Formula, Space group, Case, Theory, ¹⁷O isotropic hyperfine coupling constant [MHz], Uniaxial hyperfine constant b of the oxygen-17 nucleus (A∥ = a + 2b) [MHz], Voronoi spin population of the atom [electrons]
ZrSiO4, I41/amd, "Al on Si's site next to a vacancy of O, charge 0, spin 1/2, about Cs symmetry, nucleus: O with 1 Al at 1.71 Å and 2 Zr at 2.12 to 2.14 Å, 1.71 Å from the atom with the most spin", DD-PBE0 on HSE06 geometries, -30.7, -8.14, 0.054